DFT results

Formula  Space group  Case  Functional  Remark  Result
Sc2CrAg  P4/mmm  -  PBEsol+DMFT  -  largest long-lived d-shell local moment in the paramagnetic state 2.791 μB; largest unscreened (instantaneous) d-shell local moment 3.212 μB
Cu3Au-type Pd3Sn  -  -3% (111) biaxial strain  PBEsol+DMFT  -  largest long-lived d-shell local moment in the paramagnetic state 0.000 μB; largest unscreened (instantaneous) d-shell local moment 0.673 μB; effective mass enhancement 1.025
orthorhombic Co1 Ir2 Mo1  Ama2  +2% [100] uniaxial strain  PBEsol+DMFT  -  largest long-lived d-shell local moment in the paramagnetic state 0.401 μB; largest unscreened (instantaneous) d-shell local moment 1.769 μB; effective mass enhancement 1.398
tetragonal Co1 Fe1 Mn1 Ni1  I-4m2  at p = 6 GPa  PBEsol+DMFT  -  largest long-lived d-shell local moment in the paramagnetic state 1.766 μB; largest unscreened (instantaneous) d-shell local moment 2.592 μB; effective mass enhancement 2.831
rhombohedral Li1 Ni5  R32  -  PBEsol+DMFT  -  largest long-lived d-shell local moment in the paramagnetic state 0.340 μB; largest unscreened (instantaneous) d-shell local moment 1.023 μB; effective mass enhancement 2.278
tetragonal Au1 Co1 Cu1 Ni2  P4mm  -1.6% (001) biaxial strain  PBEsol+DMFT  -  largest long-lived d-shell local moment in the paramagnetic state 1.345 μB; largest unscreened (instantaneous) d-shell local moment 1.746 μB; effective mass enhancement 3.602
tetragonal Mn1 Rh2 Ti1  P4/mmm  with the lattice vectors of ScMnRh2  PBEsol+DMFT  -  largest long-lived d-shell local moment in the paramagnetic state 3.940 μB; largest unscreened (instantaneous) d-shell local moment 4.042 μB
tetragonal Al4 Co1 Ni2 Zr1  P4/mmm  -  PBEsol+DMFT  -  largest long-lived d-shell local moment in the paramagnetic state 0.479 μB; largest unscreened (instantaneous) d-shell local moment 1.544 μB; effective mass enhancement 1.348
hexagonal Mg1 Ni2 Te3  P6322  +0.8% (0001) biaxial strain  PBEsol+DMFT  -  largest long-lived d-shell local moment in the paramagnetic state 0.236 μB; largest unscreened (instantaneous) d-shell local moment 1.008 μB; effective mass enhancement 1.616
monoclinic Ca2 Mn1 S3  C2/m  at p = 4 GPa  PBEsol+DMFT  -  largest long-lived d-shell local moment in the paramagnetic state 4.768 μB; largest unscreened (instantaneous) d-shell local moment 4.792 μB
tetragonal Cr1 Ir2 Ni9  P4/mmm  with the lattice vectors of CrFe2Ni9  PBEsol+DMFT  doubtful: a control may not isolate what it is meant to, or may not be quite as described  largest long-lived d-shell local moment in the paramagnetic state 2.773 μB; largest unscreened (instantaneous) d-shell local moment 3.241 μB
HfRhSn  Pnma  -  PBEsol+DMFT  -  largest long-lived d-shell local moment in the paramagnetic state 0.069 μB; largest unscreened (instantaneous) d-shell local moment 1.194 μB; effective mass enhancement 1.058
rhombohedral Mn2 S3  R-3c  -1.5% (0001) biaxial strain  PBEsol+DMFT  -  largest long-lived d-shell local moment in the paramagnetic state 2.046 μB; largest unscreened (instantaneous) d-shell local moment 2.639 μB
Ca2NiN2  C2/m  -0.5% uniaxial strain along [010]  PBEsol+DMFT  -  largest long-lived d-shell local moment in the paramagnetic state 0.056 μB; largest unscreened (instantaneous) d-shell local moment 1.042 μB
trigonal S1 Se5 Ti2 V1  P3m1  applied [11-20]–[1-100] shear of +1.5%  PBEsol+DMFT  -  largest long-lived d-shell local moment in the paramagnetic state 0.956 μB; largest unscreened (instantaneous) d-shell local moment 2.016 μB; effective mass enhancement 1.807
tetragonal Co1 Ni6 Rh1  P4/mmm  -  PBEsol+DMFT  -  largest long-lived d-shell local moment in the paramagnetic state 1.421 μB; largest unscreened (instantaneous) d-shell local moment 1.800 μB; effective mass enhancement 2.502